Calculated properties

* AlN, Cr atom occupying an Al lattice site (Cr$_{Al}$), charge +1, spin 1, about C3v symmetry, nucleus: Al with 4 N at 1.88 to 1.92 Å, 4.95 Å from the atom with the most spin: PBEsol on HSE06 geometries ²⁷Al nuclear quadrupole coupling constant (NQCC) 3.45 MHz, integrated spin magnetization in the atom's Voronoi volume 0.000 electrons